Calculated properties

1. HfSSe (space group P3m1), +0.5% biaxial strain in the (0001) plane: PBE+D3(BJ) computed VBM–CBM gap 0.62 eV
2. PtCu2Al3 (space group Fmm2): PBE computed VBM–CBM gap 0.00 eV
3. ordered FeS0.5Se0.5, freestanding sheet, +3% uniaxial strain along the shortest lattice vector: PBE0 computed VBM–CBM gap 0.00 eV
4. LiBiHf2O6 (space group C2/m), +1.6% biaxial strain in the (001) plane, other dimensions held: PBE computed VBM–CBM gap 3.34 eV
5. LaOF (space group F-43m): PBEsol computed VBM–CBM gap 4.94 eV
6. WCl6 (space group Im-3m), -0.5% biaxial strain in the (001) plane: HSE06 computed VBM–CBM gap 2.57 eV
7. Ba2YGaS5 (space group Cmc2_1), -1.5% (010) biaxial strain: HSE06 computed VBM–CBM gap 2.83 eV
8. Sr2RuTaO6 (space group P4/mmm), -0.8% (001) biaxial strain: SCAN computed VBM–CBM gap 0.00 eV